Compound & System & Theory & Remark & Lower bound on log10 of the ratio of uptake rates, Cu(111) to Al$_{2}$O$_{3}$, at 150 °C & Lower bound on log10 of the ratio of uptake rates, Cu(111) to Al$_{2}$O$_{3}$, at 250 °C & Lower bound on log10 of the ratio of uptake rates, Cu(111) to Al$_{2}$O$_{3}$, at 350 °C & Upper limit of log10(R_Cu(111)/R_Al$_{2}$O$_{3}$) for uptake at 150 °C & Upper limit of log10(R_Cu(111)/R_Al$_{2}$O$_{3}$) for uptake at 250 °C & Upper limit of log10(R_Cu(111)/R_Al$_{2}$O$_{3}$) for uptake at 350 °C \\
\hline
bare Cu(111) surface relative to amorphous Al$_{2}$O$_{3}$ with 7.2 OH nm⁻² & initial uptake of HfCl4 after the inhibitor acetic acid (100 Pa; a full layer wherever it stays), precursor gas at 10 Pa & transition-state theory on rev-vdW-DF2//r2SCAN+rVV10 (no better than guessing on published processes) & this method missed its lab check on sticking probabilities; first steps on ideal surfaces, not a film's selectivity; one patch of a glass that a learned potential made; the limits are for a further step that takes 1 s or no time; the slab has a lower form; this approach missed its lab check on selectivity; uptake on Al2O3 is rough; uptake on Cu(111) is rough & -0.2 & 11.0 & 0.1 & 26.1 & 23.6 & 23.8 \\